DFT results

- reaction Ru(CH2CHCH2)2(cod)* → Ru(CH2CHCH2)(CH2CCH2)(cod)* + H* on Ru(0001) precovered with 7.5 CO per nm², 1.59 nm² cell, cod: 1,5-cyclooctadiene: RPBE//rev-vdW-DF2 (remark: the clean surface's value is doubtful; it binds differently on the clean surface) coverage-induced shift of the transition-state energy from its clean-surface value, both relative to the gas phase 0.50 eV